Calculated properties

1. H-terminated Si(001)-(2×1) under −3.0% biaxial strain, reaction SiH4(g) + H* → SiH3* + H2(g) (exchange with a surface group; the molecule's Si atom gives one of its own H atoms to the leaving group, and takes the surface's) at a surface Si atom, surface cell area 2.22 nm²: ωB97M-V//r²SCAN+rVV10 with a CCSD(T) cluster correction (remark: not checked against measurements) Ea from the adsorbed state 2.55 eV, transition-state energy relative to the separated reactants 2.37 eV, Eb,rev referenced to the adsorbed products 2.56 eV, overall energy barrier including desorption (largest rise from any state to a later one) 2.55 eV
2. 2×2 adatom structure of clean Ge(111), reaction SiH2Cl2(g) → SiH2Cl* + Cl* (dissociative adsorption; SiH2Cl goes to the Ge rest atom and Cl to the Ge adatom) at an adatom and the nearest rest atom (bare Ge and bare Ge), surface cell area 1.66 nm²: RPBE//r²SCAN+rVV10 (remark: r2SCAN+rVV10 missed its lab check on barriers) Ea from the adsorbed state 0.64 eV, transition-state energy relative to the separated reactants 0.83 eV, backward reaction barrier 1.12 eV, max(Ej − Ei) over all states i and later states j of the reaction path 0.83 eV
3. a-SiCN:H (21 at.% H, Si₄₆N₃₂C₂₆H₂₈), reaction Si-N + H2O → Si-OH + H-N of one molecule with one Si-N bond, bond selected as typical, Si–N distance 1.79 Å, first shell of 4 N for the attacked Si and 3 Si for the leaving N, Si–N–Si angles involving the bond 115°, 124°: r²SCAN on r²SCAN+rVV10 geometries (remark: barely checked against measurements; the glass is a bond-switching model; other bonds change too; this glass's gap and easiest reactions may be those of defects; probably about 0.2 eV too low, to judge by coupled cluster on molecules; includes the molecule's move from another atom, where it may react more easily) activation energy relative to the molecule's lowest-energy state next to the bond 1.48 eV
4. bare Mo(110), reaction C2H5S* → C2H4 + SH* at a full inhibitor layer of ethanethiol (bound by EtSH → C2H5S* + ½ H2; 5.9 per nm²), 1.54 nm² cell: r²SCAN+rVV10 (remark: this method missed its lab check on layers' densities and losses) activation barrier 1.38 eV, reaction energy to the adsorbed products 1.18 eV, reaction energy ΔE, products fully separated 1.45 eV, desorption energy of the gaseous by-product 0.27 eV
5. Cu2O(100) with 5.6 bridging OH per nm² (a model of copper's native oxide), reaction aniline → NHPh* + H* (by N-H scission), 1.43 nm² cell: rev-vdW-DF2//r²SCAN+rVV10 (remark: r2SCAN+rVV10 missed its lab check on barriers) activation barrier relative to the adsorbed state 0.74 eV, transition-state energy relative to the separated reactants -0.02 eV
6. bare TiN(100), reaction Ru(chd)(CO)3 → Ru(chd)(CO)2* + CO* (Ru(chd)(CO)3 = tricarbonyl(1,3-cyclohexadiene)ruthenium), 1.16 nm² cell: r²SCAN+rVV10 (remark: this method missed its lab check on barriers) activation barrier relative to the adsorbed state 0.68 eV, transition-state energy relative to the separated reactants -0.93 eV
7. clean Si(001)-2×1, strained by −1.5% in its plane, reaction P (second layer) + Si (top layer) → P (top layer) + Si (second layer) (direct exchange between the top two layers; the two bonded atoms swap places directly, with no adatom or vacancy to help), 2.29 nm² cell: r²SCAN+rVV10 (remark: not checked against measurements; a higher saddle may lie on the way; its electronic state is in doubt) activation energy 1.31 eV, backward reaction barrier 2.05 eV, max(Ej − Ei) over all states i and later states j of the reaction path 1.31 eV
8. amorphous SiO₂ film surface with an areal OH density of 4.1/nm², reaction C6H15OSi* + H* → C6H16OSi at a full inhibitor layer of butyl(dimethylamino)dimethylsilane (bound by SiMe2(nBu)(NMe2) + H* → SiC6H15* + C2H7N; 2.1 per nm²), 1.45 nm² surface unit cell: HSE06-D3(BJ)//r²SCAN+rVV10 (remark: r2SCAN+rVV10 missed its lab check on layers' densities and losses; a higher saddle may lie on the way; an unconfirmed saddle; one patch of a glass that a learned potential made; the saddle covers only part of the step; the slab has a lower form) activation barrier 1.98 eV
9. amorphous Si₃N₄ with surface densities of 4.3 NH₂ and 4.3 NH per nm², reaction N-H* + SiMe2(C2H4CF3)(NMe2) → N-SiMe2(C2H4CF3)* + HNMe2 (SiMe2(C2H4CF3)(NMe2) = (dimethylamino)dimethyl(3,3,3-trifluoropropyl)silane), 1.16 nm² surface unit cell: rev-vdW-DF2//r²SCAN+rVV10 (remark: r2SCAN+rVV10 missed its lab check on barriers; its edge-sharing tetrahedra may be unusually reactive; one patch of a glass that a learned potential made; the slab has a lower form) activation barrier relative to the adsorbed state 1.31 eV, transition-state energy relative to the separated reactants 0.55 eV
10. clean Ru(0001), reaction MoCl5 → MoCl4* + Cl* at a full inhibitor layer of 3-hexyne (bound by hexyne → C6H9* + ½ H2; 3.2 per nm²), 1.57 nm² surface unit cell: r²SCAN+rVV10 (remark: not checked against measurements; an unconfirmed saddle; the adsorbed precursor is ionized, so this holds only at about one per cell) activation barrier relative to the adsorbed state 0.52 eV
11. pristine GaN(101̄0), etch step CH3F(g) → CH3 (on 1 N) + F (on 1 Ga) (CH3F breaking its C-F bond), 0.99 nm² supercell: RPBE//r²SCAN+rVV10 (remark: not checked against measurements) Ea (from the adsorbed state) 1.19 eV, transition-state energy relative to the separated reactants 1.12 eV, ΔE‡_rev 3.21 eV
12. adsorbate-free Si₀.₇₅Ge₀.₂₅(001)-(2×1) with its in-plane lattice constrained to that of Si (−1.0%), reaction BH3(g) → BH2* + H* (dissociative adsorption; BH2 goes to the Ge atom and H to the Si atom) at the two atoms of one dimer (bare Si and bare Ge), surface cell area 2.36 nm²: r²SCAN+rVV10 (remark: this method missed its lab check on barriers; one random arrangement of the alloy) Ea from the adsorbed state 0.13 eV, transition-state energy relative to the separated reactants -1.71 eV